Computed values

* C10H8F3NO (P-1): r2SCAN+rVV10 shifted to the HSE06 gap direct-transition absorption onset at α = 1 × 10⁴ cm⁻¹ 4.21 eV, computed onset–gap separation (E_onset − E_gap) 0.18 eV, direct-transition absorption onset at α = 10 × 10⁴ cm⁻¹ 4.27 eV, α_dir(589 nm) 0.00 per μm, ideal solar cell efficiency for a 0.5 μm thick absorber with direct absorption only 0.0 %
* BaFe(PO4)F2 (P2_1/c, no. 14): r2SCAN+U shifted to the HSE06 gap direct-transition absorption onset at α = 1 × 10⁴ cm⁻¹ 3.75 eV, computed onset–gap separation (E_onset − E_gap) 0.08 eV, direct-transition absorption onset at α = 10 × 10⁴ cm⁻¹ 4.13 eV, α_dir(589 nm) 0.00 per μm, ideal solar cell efficiency for a 0.5 μm thick absorber with direct absorption only 0.4 %
* RbInW2O8 (P-3m1, no. 164): r2SCAN shifted to the HSE06 gap direct-transition absorption onset at α = 1 × 10⁴ cm⁻¹ 6.42 eV, computed onset–gap separation (E_onset − E_gap) 0.09 eV, direct-transition absorption onset at α = 10 × 10⁴ cm⁻¹ 6.60 eV, α_dir(589 nm) 0.00 per μm, ideal solar cell efficiency for a 0.5 μm thick absorber with direct absorption only 0.0 %
* TaOBr3 (C2/m): r2SCAN+rVV10 shifted to the HSE06 gap direct-transition absorption onset at α = 1 × 10⁴ cm⁻¹ 3.46 eV, computed onset–gap separation (E_onset − E_gap) 0.08 eV, direct-transition absorption onset at α = 10 × 10⁴ cm⁻¹ 3.69 eV, α_dir(589 nm) 0.00 per μm, ideal solar cell efficiency for a 0.5 μm thick absorber with direct absorption only 1.4 %